orthorhombic GaAgOS (Pmm2, No. 25), -3.6% biaxial strain in the (010) plane | PET-MAD-S 1.6 (machine-learned potential) | energy relative to the unstrained structure: 24.05 meV/atom | mean in-plane stress σ∥ (positive = tensile): -6.375 GPa
monoclinic SnMgO₂ (P2₁/m, No. 11), +2.4% shear strain between [001] and [010] | r²SCAN+D3(BJ) | energy relative to the unstrained structure: 1.779 meV/atom | shear stress τ: 1.524 GPa